Simulation summary

transition-state theory on HSE06-D3(BJ)//r2SCAN+rVV10 run on amorphous SiO2 with 4.1 × 10¹⁴ OH groups/cm², reaction O-H* + Si2Cl6 → O-SiCl3* + SiHCl3 (first ligand exchange; SiCl3 = trichlorosilyl), 1.45 nm² supercell (remark: r2SCAN+rVV10 missed its lab check on barriers; a lower path may exist; one patch of a glass that a learned potential made) finished: log10 of the rate of crossing the barrier in s⁻¹ (from the gas at 1 Torr, per free site, 100 °C) = -10.7, log10 of the rate of crossing the barrier in s⁻¹ (from the gas at 1 Torr, per free site, 200 °C) = -8.5, log10 of the rate of crossing the barrier in s⁻¹ (from the gas at 1 Torr, per free site, 300 °C) = -7.1, log10 of the rate of crossing the barrier in s⁻¹ (from the gas at 1 Torr, per free site, 400 °C) = -6.0, log10 of the rate constant of crossing the barrier in s⁻¹ (from the adsorbed state, 100 °C) = -9.9, log10 of the rate constant of crossing the barrier in s⁻¹ (from the adsorbed state, 200 °C) = -5.3
GGA-PBEsol run on polar o-Hf0.5Zr0.5O2 with 6.25% of the cations replaced by Mg and 3.12% of the O sites left vacant as compensation, ε = +2% (biaxial), (001) film, Hf15Zr15Mg2O62 SQS supercell, uniform P reversal, oxygen moving across the cation planes via a Pbcm structure (remark: not checked against measurements) finished: switching barrier = 153.4 meV per formula unit, energy of the reversed state relative to the start, with the dopants left in place = 17.8 meV per formula unit, spontaneous polarization (half the charge switched along c) = 69.8 μC/cm²
transition-state theory on r2SCAN+rVV10 run on hydroxylated monoclinic HfO2(001) with 7.6 bridging OH/nm², reaction O-H* + MgCp2 → O-Mg(C5H5)* + CpH (first ligand exchange), 1.06 nm² surface cell (remark: this method missed its lab check on barriers; a higher saddle may lie on the way) finished: log10 of the rate constant of crossing the barrier in s⁻¹ (from the adsorbed state, 100 °C) = 9.7, log10 of the rate constant of crossing the barrier in s⁻¹ (from the adsorbed state, 200 °C) = 10.3, log10 of the rate constant of crossing the barrier in s⁻¹ (from the adsorbed state, 300 °C) = 10.7, log10 of the rate constant of crossing the barrier in s⁻¹ (from the adsorbed state, 400 °C) = 11.0
optB88-vdW on rev-vdW-DF2 geometries run on Ir(111) (clean surface), ordered monolayer of the phosphonic acid C6H2F5O3P (R-PO(OH)2 → RPO3H* + ½ H2, R = pentafluorophenyl) (remark: not checked against measurements; a thicker slab probably binds a little more strongly; a small difference, which magnifies errors) finished: reaction energy per added molecule (on going from 2.62 to 3.14 per nm², negative if favourable) = -2.6 eV, reaction energy per added molecule (on going from 3.14 to 3.93 per nm², negative if favourable) = -2.5 eV
binary-encounter-Bethe (BEB) theory on G0W0 levels//ωB97X-D3(BJ) run on gaseous PH2(NHtBu), name: (tert-butylamino)phosphine (remark: this method missed its lab check) finished: peak total electron-impact ionization cross section = 18.7 Å²
r2SCAN on HSE06 geometries run on C-type Y2O3, vacancy-vacancy pair (V_Y–V_O), charge 0, spin 1/2, on the Y site with 6 O at a mean 2.28 Å, about C1 symmetry, nucleus: O with 3 Y at 2.18 to 2.21 Å, 3.18 Å from the atom with the most spin (remark: this charge is never the stable one; in a test radical the isotropic part was over 25% off the all-electron value) finished: isotropic ¹⁷O hyperfine coupling a = -7.83 MHz, axial ¹⁷O hyperfine coupling b (A∥ = a + 2b) = -7.63 MHz
HSE run on cubic La2O3, F on the O site (F_O) (remark: r2SCAN misplaces the host's 4f levels; a less sure level; may be too shallow; the host's gap may be too narrow; this method missed its lab check) finished: transition level above valence band (+1/0) = 4.42 eV, transition level below conduction band (+1/0) = 0.53 eV
LAK on r2SCAN geometries run on amorphous oxide with a metal composition of In:Ga:Zn = 1:4:1, O atom (bonded to 2 Ga and 1 Zn; 3.33 Å from the defect) at an O vacancy (charge +2; the missing O was bonded to 3 Ga; nearest metals Ga at 2.3 Å, Ga at 2.3 Å, Ga at 2.9 Å, Zn at 3.0 Å and Ga at 3.0 Å) (remark: such values missed their lab check; a learned potential made the glass; includes a lasting rearrangement of the glass) finished: quadrupole coupling C_Q of ¹⁷O = 6.25 MHz
HSE run on wurtzite AlN (space group #186), Mo on the Al site (Mo_Al), charge -1, spin 2, about C1 symmetry, nucleus: N with 3 Al at 1.82 to 1.84 Å and 1 Mo at 2.18 Å, 2.18 Å from the atom with the most spin finished: isotropic ¹⁴N hyperfine coupling a = 1.33 MHz, axial ¹⁴N hyperfine coupling b (A∥ = a + 2b) = -0.41 MHz, net spin on the atom (in its Voronoi cell) = 0.143 electrons, net s spin on the atom (in its PAW sphere) = 0.002 electrons, net p spin on the atom (in its PAW sphere) = 0.045 electrons
transition-state theory with Eckart tunneling on CCSD(T)//ωB97X-D3(BJ) run on bimolecular gas-phase exchange WH2Cl3 + SiH4 → WH3Cl2 + SiH3Cl (remark: not checked against measurements; a structure keeps a stray imaginary mode; strong spin-orbit coupling is left out; its basis overbinds saddles with such heavy atoms, so the barrier is probably too low) finished: log10 of the rate constant in cm³ molecule⁻¹ s⁻¹ (100 °C, high-pressure limit) = -22.5, log10 of the rate constant in cm³ molecule⁻¹ s⁻¹ (200 °C, high-pressure limit) = -20.7, log10 of the rate constant in cm³ molecule⁻¹ s⁻¹ (300 °C, high-pressure limit) = -19.5, log10 of the rate constant in cm³ molecule⁻¹ s⁻¹ (400 °C, high-pressure limit) = -18.7
r2SCAN + T-matrix run on 4H-SiC (space group #186), O on the C site (O_C), 4H host, defect with net charge +2 on the hexagonal carbon lattice site (remark: not checked against measurements; the defect's scattering is probably a little low; a charged defect's resonance can depend on the cell's size) finished: lowest resonant phonon-scattering frequency (sharp or broad, from the scattering phase shifts) = 5.6 THz
PBEsol on HSE06 geometries run on cubic GaAs, vacancy-B pair (V_As–B_Ga), charge 0, spin 1/2, about Cs symmetry, nucleus: Ga with 4 As at 2.44 to 2.49 Å, 3.9 Å from the atom with the most spin, mean of 2 alike (remark: this charge is never the stable one) finished: net spin on the atom (in its Voronoi cell) = 0.008 electrons